When an interstitial N atom beneath the Mo(100) surface (1.3 N atoms/nm², most stable site 2.15 to 4.3 Å deep) is calculated with rev-vdW-DF2, the largest host-lattice atomic displacement u_max is 0.48 Å and the host deformation energy is 1.46 eV.

We ran BEEF-vdW on rescaled rev-vdW-DF2 geometries on Nb in place of one Si atom 3.1 Å below the Si-terminated PtSi(011) surface (axes b < a < c, Nb relaxes off the site) (remark: the same calculation in rev-vdW-DF2 missed its lab check on pure metals) and found that its substitution energy of Nb for Si relative to bulk Nb and bulk Si is 1.26 eV and its energy of segregation from the corresponding site 5.1 Å deep to this site (negative if favorable) is -0.61 eV.

When an O atom (bonded to 2 In and 1 Ga; 2.67 Å from the defect) at interstitial H (charge -1; as H on metal; nearest metals In at 2.0 Å, In at 2.0 Å, Ga at 2.6 Å, Zn at 3.2 Å and In at 3.3 Å) in amorphous In-Ga-Zn oxide (In:Ga:Zn = 2:3:1) is calculated with r2SCAN meta-GGA (remark: not checked against measurements; a learned potential made the glass; usually not the lowest form at this charge; without the cell's charged background, about 0.2 eV higher per unit of positive charge; with the core hole its sign may differ), the O 1s XPS binding energy shift (initial-state approximation) referenced to the mean of all O sites in the defect-free film is -0.16 eV and the O 1s binding energy shift in the initial-state approximation, relative to the same atom without the defect is -0.10 eV.

When an ordered alloy with Zn on 1 of 16 W sites in tungsten (W) (#229) (neutral W15Zn cell of symmetry Pm-3m, in tension along [100], other stresses relaxed) is calculated with DFT (PBEsol) (remark: not checked against measurements; earlier instabilities weren't tested), the ideal tensile strength (first maximum of the true stress) is 23.8 GPa, the ε_eng at peak tensile stress is 12.5 % and the change in ideal tensile strength relative to the pure host is -20.1 %.

When an O atom (bonded to 2 Ga and 1 Zn; 3.14 Å from the defect) at an O vacancy holding one H (charge -1; as H on metal; the missing O was bonded to 1 In, 1 Ga and 1 Zn; nearest metals Zn at 1.7 Å, In at 2.0 Å, Ga at 2.6 Å, Ga at 3.4 Å and Ga at 3.6 Å) in non-crystalline InGaZnO4 formed by cooling at 3 kelvin per picosecond is calculated with r2SCAN meta-GGA (remark: not checked against measurements; a learned potential made the glass; metals trap two of the electrons, and in HSE06 such forms are almost never as stable as charge +1; without the cell's charged background, about 0.2 eV higher per unit of positive charge; with the core hole its sign may differ), the O 1s XPS binding energy shift (initial-state approximation) referenced to the mean of all O sites in the defect-free film is -0.07 eV and the O 1s binding energy shift in the initial-state approximation, relative to the same atom without the defect is -0.17 eV.

When an O atom (neighbours Ga at 1.93 Å (which has 4 O), In at 2.04 Å (4 O), In at 2.20 Å (5 O), In at 2.50 Å (5 O); 2.03 Å from the defect) at an O vacancy (charge +2; the missing O was bonded to 1 In, 1 Ga and 1 Zn; nearest metals Ga at 2.1 Å, Zn at 2.1 Å, In at 2.2 Å, Ga at 3.1 Å and Ga at 3.3 Å) in amorphous 3:2:1 indium-gallium-zinc oxide is calculated with r2SCAN meta-GGA (remark: not checked against measurements; a learned potential made the glass; without the cell's charged background, about 0.2 eV higher per unit of positive charge; with the core hole its sign may differ), the O 1s XPS binding energy shift (initial-state approximation) referenced to the mean of all O sites in the defect-free film is 1.12 eV and the O 1s binding energy shift in the initial-state approximation, relative to the same atom without the defect is 1.45 eV.

We ran r2SCAN ΔSCF on r2SCAN+rVV10 geometries on an O atom (in C2CoNO3; bonded to C; one of 2 alike) of the adsorbed product of the step Co(CO)3(NO) → Co(CO)2(NO)* + CO on monoclinic HfO2(-111) hydroxylated to 2.3 bridged and 2.3 terminal OH groups/nm² (coverage 0.76 per nm²) (remark: not checked against measurements; the product may have lower forms) and found that its ΔBE_initial(O 1s) vs. O bonded to C in Co(CO)3(NO)(g) is -0.59 eV.

When gaseous SiMe(OMe) (name: methoxo(methyl)silicon) is calculated with binary-encounter-Bethe (BEB) theory on G0W0 levels//ωB97X-D3(BJ) (remark: not checked against measurements), the kiz (Maxwellian, Te = 2 eV) is 4.7e-16 m³/s, the kiz (Maxwellian, Te = 3 eV) is 3.1e-15 m³/s, the kiz (Maxwellian, Te = 5 eV) is 1.8e-14 m³/s and the kiz (Maxwellian, Te = 10 eV) is 8.5e-14 m³/s.

We ran ωB97X-D3(BJ) on the gas-phase TS for protolytic formation of RuClF4 from RuF5 and HCl with release of HF (quartet path) and found that its Ru-F distance (breaking bond) is 1.97 Å, its order of the breaking ruthenium-fluorine bond from Mayer analysis is 0.56, its H-Cl distance (breaking bond) is 1.45 Å, its order of the breaking hydrogen-chlorine bond from Mayer analysis is 0.62, its forming Ru–Cl bond length is 2.42 Å and its MBO(Ru···Cl) for the bond being formed is 0.67.

We ran r2SCAN+rVV10 on a Pd_i center in ordered Mg0.5Zn0.5Se (#115) (an ordered alloy) and found that its d_min(Pd–Zn), q = +1 is 2.62 Å.

When tetragonal P42/nmc HfO2 co-doped with La on 3.12% of cation sites and H on 1.56% of anion sites (stress-free, one quasi-random Hf31LaO63H cell) is calculated with HSE06 hybrid DFT (remark: not checked against measurements; the tetragonal cell is distorted, and is tetragonal only on average), the shortest edge length of the pseudo-cubic unit cell is 5.081 Å, the intermediate pseudocubic lattice parameter is 5.090 Å and the long-axis lattice parameter of the pseudocubic cell is 5.213 Å.

When the Pt_Si–O_i complex in silicon-I (net spin 0 μB at charge 0 and 1 μB at charge -1) is calculated with DD-r2SCAN, the acceptor level (0/-) above Ev is 0.88 eV and the acceptor level (0/-) below Ec is 0.27 eV.